Compound	Symmetry	Case	Functional	Remark	Result
monoclinic Fe3Se4	C2/m	uniaxial strain ∥ [100]: -2%	PBEsol	-	first-shell Fe bond distance (max.) 3.022 angstrom; ⟨ε_⊥⟩ 0.269 %
monoclinic FePt5	C2/m	biaxial ε_∥ = -2%, (100) plane	PBEsol	-	first-shell Fe bond distance (max.) 2.727 angstrom; strain perpendicular to the (100) plane 2.444 %
orthorhombic Mn2Fe3Pt2Ni	Pmm2	pressurized to 6 GPa	r2SCAN	not the ground state	first-shell Fe bond distance (max.) 2.811 angstrom; volumetric change -3.436 %
monoclinic Ti7Fe4Co2	C2/m	pressurized to 3 GPa	PBEsol	-	first-shell Fe bond distance (max.) 2.900 angstrom; volumetric change -1.723 %
orthorhombic FeIr2Co	Pmmn	biaxial ε_∥ = +1%, (001) plane	PBEsol	-	first-shell Fe bond distance (max.) 2.682 angstrom; strain perpendicular to the (001) plane -0.720 %
orthorhombic Ag2FeSnS4	Fmm2	biaxial ε_∥ = -2%, (001) plane	PBEsol	-	first-shell Fe bond distance (max.) 2.237 angstrom; strain perpendicular to the (001) plane 2.690 %
triclinic FeCo3Pd	P-1	-	PBEsol	-	first-shell Fe bond distance (max.) 2.673 angstrom
C20H16Br4FeS8Se8	P-1	-0.8% biaxial strain in the (010) plane	r²SCAN+D3(BJ)	-	first-shell Fe bond distance (max.) 2.378 angstrom; strain perpendicular to the (010) plane 0.844 %
FeCo4Pd2Pt3	Pmm2	-	PBEsol	-	first-shell Fe bond distance (max.) 2.711 angstrom
FePd4Ni4	C2/m	-2% biaxial strain in the (100) plane	PBEsol	-	first-shell Fe bond distance (max.) 2.655 angstrom; strain perpendicular to the (100) plane 1.867 %
orthorhombic Fe11Si	Cmmm	-	r2SCAN	-	first-shell Fe bond distance (max.) 2.485 angstrom
orthorhombic YMnFeSi2	F222	pressurized to 3 GPa	PBEsol	-	first-shell Fe bond distance (max.) 2.284 angstrom; volumetric change -1.879 %
Rh2O3(II)-type Fe2O3	Pbcn	-	r2SCAN	-	first-shell Fe bond distance (max.) 2.159 angstrom
orthorhombic Fe3Pd3Mn2	Pmmm	biaxial ε_∥ = +0.8%, (001) plane	r2SCAN	not the ground state	first-shell Fe bond distance (max.) 2.852 angstrom; strain perpendicular to the (001) plane -0.840 %
orthorhombic FeNi5	Pmmm	-	PBEsol	-	first-shell Fe bond distance (max.) 2.463 angstrom
Fe13Ga3	Amm2	at 2.5 GPa	r2SCAN	-	first-shell Fe bond distance (max.) 3.125 angstrom; volumetric change -1.517 %